First-principles data

| compound | space group | method | result |
|---|---|---|---|
| Na₂MgSiSe₄ | I4̄ | r2SCAN+rVV10 shifted to the HSE06 gap | optical absorption edge at 1 μm⁻¹ (direct transitions only) 3.68 eV; calculated optical absorption onset relative to Eg 0.15 eV; optical absorption edge at 10 μm⁻¹ (direct transitions only) 4.24 eV; absorption coefficient at 589 nm from direct transitions 0.00 per μm; photovoltaic efficiency limit of a 0.5 μm film from direct optical transitions 0.7 % |
| SrMg3Al | P21/m | r²SCAN | interband contribution to ε2 at 3 eV 7.4; interband contribution to ε2 at 5 eV 1.9 |